At the hybrid DFT (HSE06) level, Rh_{Co} in CoLiC4O4 (P-43m, no. 215) (1-in-4 replacement) shows a unit-cell edge length a of 5.622 Å, an average distance from the impurity site to the 4 nearest atoms of 1.889 Å and an atomic volume change ΔΩ/Ω0 of 2.484 %.
At the DFT (PBEsol) level, neutral V_{As} (site 5 of 6) in ordered Ga0.375Al0.625As (Pmm2, no. 25) (64-atom supercell, referenced to the pure elements) shows a formation energy of 3.5 eV.
At the r2SCAN+rVV10 level, the (010) face of NiTaGe (Pnma, no. 62) (3.7 Å thick film) shows a workfunction of 4.6 eV.
According to hybrid DFT (HSE06), P substituting for O in CaCoC2O6 (R-3) (1 in 24) has a unit-cell edge length a of 4.890 Å, a c of 16.41 Å, a d_avg (doped site to nearest atom) of 1.749 Å and an atomic volume change ΔΩ/Ω0 of 4.064 %.
According to PET-OMat-S (machine-learned potential), Pd8Co (I4/mmm, no. 139) has an elastic modulus C44 of 78.02 GPa, a maximum phonon frequency at Γ (simulation cell) of 200.9 cm-1, a Poisson's ratio (Hill) of 0.354, an aggregate compressional wave velocity VP of 4.476 km s⁻¹, a S-wave velocity of the polycrystalline material of 2.128 km s⁻¹ and a ΘD (elastic) of 289.6 K.
At the rev-vdW-DF2 level, a free-standing 2D crystal of GaSeF (Pnnm, no. 58) (1-layer) shows an EA of 4.8 eV.
At the r2SCAN+rVV10 level, the (010) surface of ZrCoGe (Pnma) (3.9 Å film) shows a workfunction of 4.4 eV.
According to hybrid DFT (HSE06), Ti_{Hf} (site 1 of 2) in ordered HfTa0.5Nb1.5N3 (P3m1, no. 156) (1-in-8 replacement) has a substitution energy of -0.3 eV.
According to GW (G₀W₀@HSE06), zinc metagermanate ilmenite has a theoretical max. energy gap near EF of 5.247 eV and a theoretical energy gap between occupied and unoccupied states of 5.247 eV.
According to hybrid DFT (HSE06), AgMgBaGe2 (I-4m2, no. 119) has a density of states within about 0.4 eV of the Fermi energy of 0.240 states/eV per atom.
According to DFT (PBEsol), ordered Cu3In0.5Ga0.5 (P-6m2, no. 187) has a density of states within about 0.4 eV of the Fermi energy of 0.300 states/eV per atom.
According to WC, Zn3PtPd3Sc2 (Cm, no. 8) (remark: doubtful: it includes the strain energy of another functional's geometry) has a formation energy referenced to the C2/m phases of Sc2Pt4Zn3 and Sc2Pd4Zn3 of -8.540 meV/atom.
According to MACE-MPA-0 (machine-learned potential), the (100) face of Ni5Ir (C2/m, no. 12) (15.0 Å thick film) has a surface formation energy of 2.4 J m⁻².
According to DFT (r2SCAN), Pt3Zn5V (Imm2, no. 44) has a D_calc of 12.50 g/cm3, an average distance from each atom to its closest neighbor of 2.680 Å, a unit-cell edge length a of 3.749 Å, a b-axis lattice constant of 8.413 Å, a c of 8.112 Å and an average nearest-neighbor distance around Zn (CN = 12) of 2.721 Å.
At the DFT (PBEsol) level, W_{Zr} in GaZr2Sb3 (P-4m2, no. 115) (1-in-8 replacement) shows a substitution energy of 2.6 eV.
According to hybrid DFT (HSE06), Nb3ZrN4 (P-6m2, no. 187) has a density of states within about 0.4 eV of the Fermi energy of 0.190 states/eV per atom.
According to r2SCAN+rVV10, Se_{O} in tausonite (STO) (1-in-24 replacement) (remark: doubtful: the cell's symmetry or starting geometry may have kept it from a lower structure) has a substitution energy of 6.6 eV.
According to r2SCAN+rVV10, neutral Co_{Ni} (next to 2 Co, 6 Fe and 4 Ni) in Ni3CoFe2 (Cmmm, no. 65) (supercell of 36 atoms) has a density of states within about 0.4 eV of the Fermi energy of 0.554 states/eV per atom, a spin polarization near EF of -53.98 %, a total magnetic moment per cell of 59.08 μB and a largest on-site spin moment of 3.044 μB.
At the HSE12 level, AlB3N4 (R3m, no. 160) shows a theoretical energy gap of 4.7 eV.
According to DFT-LDA, the (100) surface of Mn3Ga2Al2 (C2/m) (8.1 Å film) has a net spin moment of 1.2 μ_B/atom.
At the DFT (r2SCAN) level, Te_{S} (next to 2 Hf) in HfSr2S4 (Pbam, no. 55) (1-in-16 replacement) shows a substitution energy of 1.2 eV.
According to DFT (PBEsol), Bi2ZnO4 (C2/m, no. 12) (remark: doubtful: two programs disagree under PBEsol) has a lowest Γ-point phonon frequency excluding acoustic modes (imaginary reported as negative) of 14.62 cm-1.
At the vdW-DF-C09 level, Ag_{Pt} (site 3 of 3) in Pt3VTiSi5 (P3m1, no. 156) (1-in-9 replacement) (remark: doubtful: it includes the strain energy of another functional's geometry) shows a substitution energy of 2.8 eV.
At the hybrid DFT (HSE06) level, Mg5HfAu6 (C2/m) shows a density of states within about 0.4 eV of the Fermi energy of 0.307 states/eV per atom.